Within r2SCAN, rhenium at the Σ9 (114)[1-10] symmetric tilt grain boundary in bcc tungsten (1 solute atom per 0.85 nm²) (remark: this method missed its lab check) is found to have an impurity segregation energy from substitutional solution in bulk tungsten, energetically most favourable site (negative if bound) of -0.77 eV.